Computed values

With PBEsol on HSE06 geometries, we obtain for a H–F defect pair (H$_{\mathrm{i}}$–F$_{\mathrm{O}}$) in ordered Hf$_{0.5}$Zr$_{0.5}$O$_{2}$ in Pc (polar orthorhombic phase, Hf and Zr in alternate (001) planes, charge -1, spin 1/2, on the O site with 1 Hf and 2 Zr at a mean 2.11 Å, about C1 symmetry) (remark: this charge is never the stable one) a combined contribution of all fluorine atoms to the net spin magnetisation of 0.04 electrons, a combined contribution of all hydrogen atoms to the net spin magnetisation of 0.06 electrons, a combined contribution of all hafnium atoms to the net spin magnetisation of 0.05 electrons, a combined contribution of all oxygen atoms to the net spin magnetisation of 0.24 electrons and a combined contribution of all zirconium atoms to the net spin magnetisation of 0.61 electrons.
With PBEsol on HSE06 geometries, we obtain for an interstitial F atom in GaInO$_{4}$Zn in P2/m (Ga and Zn ordered in rows, charge +2, spin 3/2, about Cs symmetry) a combined contribution of all fluorine atoms to the net spin magnetisation of 0.04 electrons, a combined contribution of all gallium atoms to the net spin magnetisation of -0.03 electrons, a combined contribution of all indium atoms to the net spin magnetisation of 0.00 electrons, a combined contribution of all oxygen atoms to the net spin magnetisation of 2.79 electrons and a combined contribution of all zinc atoms to the net spin magnetisation of 0.20 electrons.
With HSE06, we obtain for F on O's site in α-quartz GeO2 in P3121 (charge 0, spin 1/2, about C1 symmetry) (remark: this charge is never the stable one) a combined contribution of all fluorine atoms to the net spin magnetisation of 0.10 electrons, a combined contribution of all germanium atoms to the net spin magnetisation of 0.51 electrons and a combined contribution of all oxygen atoms to the net spin magnetisation of 0.39 electrons.
Calculations on F on O's site next to a vacancy of Si in α-quartz SiO2 in P3221 (charge 0, spin 1/2, about C1 symmetry) with PBEsol on HSE06 geometries yield a combined contribution of all fluorine atoms to the net spin magnetisation of 0.00 electrons, a combined contribution of all oxygen atoms to the net spin magnetisation of 1.00 electrons and a combined contribution of all silicon atoms to the net spin magnetisation of 0.00 electrons.
With PBEsol on HSE06 geometries, we obtain for F on the O site in HfO$_{2}$ in Pca2$_{1}$ (charge 0, spin 1/2, on the O site with 3 Hf at a mean 2.10 Å, about C1 symmetry) (remark: this charge is never the stable one; the electron may be partly the host's own) a combined contribution of all fluorine atoms to the net spin magnetisation of 0.01 electrons, a combined contribution of all hafnium atoms to the net spin magnetisation of 0.64 electrons and a combined contribution of all oxygen atoms to the net spin magnetisation of 0.35 electrons.
Calculations on a vacancy–F defect pair (V$_{\mathrm{O}}$–F$_{\mathrm{O}}$) in monoclinic O$_{2}$Zr in P2$_{1}$/c (charge 0, spin 1/2, on the O site with 4 Zr at a mean 2.21 Å and the O site with 3 Zr at a mean 2.09 Å, about C1 symmetry) with HSE06 yield a combined contribution of all fluorine atoms to the net spin magnetisation of 0.04 electrons, a combined contribution of all oxygen atoms to the net spin magnetisation of 0.22 electrons and a combined contribution of all zirconium atoms to the net spin magnetisation of 0.73 electrons.
Calculations on a F–F defect pair (F$_{\mathrm{i}}$–F$_{\mathrm{O}}$) in c-In$_{2}$O$_{3}$ (charge +1, spin 1/2, about C1 symmetry) with HSE06 yield a combined contribution of all fluorine atoms to the net spin magnetisation of 0.03 electrons, a combined contribution of all indium atoms to the net spin magnetisation of -0.03 electrons and a combined contribution of all oxygen atoms to the net spin magnetisation of 1.00 electrons.
Calculations on a vacancy–F defect pair (V$_{\mathrm{Zn}}$–F$_{\mathrm{O}}$) in wurtzite OZn (charge +1, spin 1, about Cs symmetry) with HSE06 yield a combined contribution of all fluorine atoms to the net spin magnetisation of 0.00 electrons, a combined contribution of all oxygen atoms to the net spin magnetisation of 1.96 electrons and a combined contribution of all zinc atoms to the net spin magnetisation of 0.04 electrons.